Computed values

CrO(PO4) (Cc, #9) by r2SCAN+U → elastic stiffness C46 -11.9 GPa
Pb2VO2(SeO3)2Cl (P21, #4) by r2SCAN → elastic stiffness C11 56.5 GPa, elastic stiffness C12 31.2 GPa, elastic stiffness C13 25.5 GPa, elastic stiffness C22 109 GPa, elastic stiffness C23 22.3 GPa, elastic stiffness C33 71.6 GPa
CoSi4 (P3121, #152) by r2SCAN → elastic stiffness C11 225 GPa, elastic stiffness C12 87.4 GPa, elastic stiffness C13 68.9 GPa, elastic stiffness C33 307 GPa, elastic stiffness C44 81.6 GPa, elastic stiffness C14 2.3 GPa
Sr3Ca2Cu (Immm) by r2SCAN → elastic stiffness C11 28.4 GPa, elastic stiffness C12 10.3 GPa, elastic stiffness C13 6.9 GPa, elastic stiffness C22 34.5 GPa, elastic stiffness C23 9.9 GPa, elastic stiffness C33 31.5 GPa
Ti5NbAl2 (I4/mmm, #139) by r2SCAN → elastic stiffness C11 206 GPa, elastic stiffness C12 59.5 GPa, elastic stiffness C13 95.4 GPa, elastic stiffness C33 169 GPa, elastic stiffness C44 76.1 GPa, elastic stiffness C66 18.1 GPa
Y4CI5 (C2/m) by r2SCAN+rVV10 → elastic stiffness C46 -1.0 GPa
Ag2AlGeTe4 (Pmn21, #31) by r2SCAN+rVV10 → elastic stiffness C44 11.7 GPa, elastic stiffness C55 11.6 GPa, elastic stiffness C66 11.0 GPa
Ca2RhCu (P21/m) by r2SCAN → elastic stiffness C46 0.8 GPa
Mn(H2SO4)2(HSO4)2 (P21/c) by r2SCAN+U+rVV10 → elastic stiffness C46 -4.3 GPa
CaFe5As3 (P21/m) by r2SCAN → elastic stiffness C44 64.6 GPa, elastic stiffness C55 62.5 GPa, elastic stiffness C66 73.1 GPa, elastic stiffness C15 2.2 GPa, elastic stiffness C25 -0.4 GPa, elastic stiffness C35 0.4 GPa
Ti5TaIn2 (I4/mmm, #139) by r2SCAN → elastic stiffness C11 194 GPa, elastic stiffness C12 41.7 GPa, elastic stiffness C13 95.6 GPa, elastic stiffness C33 159 GPa, elastic stiffness C44 83.1 GPa, elastic stiffness C66 27.3 GPa
BaLaCoNbO6 (P1, #1) by r2SCAN+U → elastic stiffness C11 222 GPa, elastic stiffness C12 83.1 GPa, elastic stiffness C13 121 GPa, elastic stiffness C22 227 GPa, elastic stiffness C23 122 GPa, elastic stiffness C33 235 GPa
CoAs2O4 (P42/m) by r2SCAN+U → elastic stiffness C11 81.2 GPa, elastic stiffness C12 68.1 GPa, elastic stiffness C13 36.5 GPa, elastic stiffness C33 150 GPa, elastic stiffness C44 32.4 GPa, elastic stiffness C66 47.3 GPa
Rb3Sn2(SO4)2Cl3 (C2/m, #12) by r2SCAN → elastic stiffness C44 9.7 GPa, elastic stiffness C55 8.7 GPa, elastic stiffness C66 9.3 GPa, elastic stiffness C15 -1.7 GPa, elastic stiffness C25 1.2 GPa, elastic stiffness C35 -1.6 GPa
FeV(PO4)2F2 (P-1, #2) by r2SCAN+U → elastic stiffness C11 190 GPa, elastic stiffness C12 38.5 GPa, elastic stiffness C13 48.5 GPa, elastic stiffness C22 152 GPa, elastic stiffness C23 38.5 GPa, elastic stiffness C33 145 GPa
SnN2F2 (Cm) by r2SCAN+rVV10 → elastic stiffness C46 1.2 GPa
ordered ZrGe0.5Si0.5 (P21/m, #11) by r2SCAN → elastic stiffness C44 137 GPa, elastic stiffness C55 88.3 GPa, elastic stiffness C66 67.0 GPa, elastic stiffness C15 0.4 GPa, elastic stiffness C25 3.2 GPa, elastic stiffness C35 4.5 GPa
BaCu3Sb2 (C2/m, #12) by r2SCAN (remark: elastically unstable) → elastic stiffness C46 18.5 GPa
CaAu4Zn2Ga (R-3m) by r2SCAN → elastic stiffness C11 144 GPa, elastic stiffness C12 92.0 GPa, elastic stiffness C13 62.2 GPa, elastic stiffness C33 73.0 GPa, elastic stiffness C44 6.9 GPa, elastic stiffness C14 -6.7 GPa
ScInMo2O8 (P-3m1, #164) by r2SCAN+U → elastic stiffness C11 95.0 GPa, elastic stiffness C12 46.8 GPa, elastic stiffness C13 19.1 GPa, elastic stiffness C33 38.3 GPa, elastic stiffness C44 14.2 GPa, elastic stiffness C14 -1.8 GPa
Y2Ru2Si2B (C2/m, #12) by r2SCAN → elastic stiffness C44 60.4 GPa, elastic stiffness C55 85.1 GPa, elastic stiffness C66 95.8 GPa, elastic stiffness C15 -26.4 GPa, elastic stiffness C25 10.4 GPa, elastic stiffness C35 23.5 GPa
MgPtSi (Pnma, #62) by r2SCAN → elastic stiffness C44 44.8 GPa, elastic stiffness C55 45.0 GPa, elastic stiffness C66 21.6 GPa
EuHfSi2O7 (C2) by r2SCAN → elastic stiffness C11 291 GPa, elastic stiffness C12 88.8 GPa, elastic stiffness C13 109 GPa, elastic stiffness C22 194 GPa, elastic stiffness C23 123 GPa, elastic stiffness C33 220 GPa
VSbO4 (P21/c, #14) by r2SCAN → elastic stiffness C11 332 GPa, elastic stiffness C12 170 GPa, elastic stiffness C13 152 GPa, elastic stiffness C22 285 GPa, elastic stiffness C23 163 GPa, elastic stiffness C33 395 GPa
ScHfCoSi2 (C2/m, #12) by r2SCAN → elastic stiffness C11 290 GPa, elastic stiffness C12 101 GPa, elastic stiffness C13 70.6 GPa, elastic stiffness C22 257 GPa, elastic stiffness C23 80.2 GPa, elastic stiffness C33 293 GPa
cubic antiperovskite Sr3BiN by r2SCAN+rVV10 → elastic stiffness C11 107 GPa, elastic stiffness C12 20.5 GPa, elastic stiffness C44 40.5 GPa
Y2PtAg (Pmc21, #26) by r2SCAN → elastic stiffness C44 25.4 GPa, elastic stiffness C55 35.8 GPa, elastic stiffness C66 33.7 GPa
PtAg4 (C2/m, #12) by r2SCAN → elastic stiffness C11 190 GPa, elastic stiffness C12 88.4 GPa, elastic stiffness C13 94.6 GPa, elastic stiffness C22 197 GPa, elastic stiffness C23 108 GPa, elastic stiffness C33 172 GPa
Bi2SbSe4 (C2/m) by r2SCAN+rVV10 → elastic stiffness C46 0.7 GPa
Ti2CSb (P63/mmc, #194) by r2SCAN → elastic stiffness C11 203 GPa, elastic stiffness C12 156 GPa, elastic stiffness C13 89.4 GPa, elastic stiffness C33 241 GPa, elastic stiffness C44 98.2 GPa
La3Pt2Zn4 (C2/m, #12) by r2SCAN → elastic stiffness C46 -0.5 GPa
YScPtAu (P4mm) by r2SCAN → elastic stiffness C11 158 GPa, elastic stiffness C12 91.6 GPa, elastic stiffness C13 97.7 GPa, elastic stiffness C33 165 GPa, elastic stiffness C44 35.0 GPa, elastic stiffness C66 40.5 GPa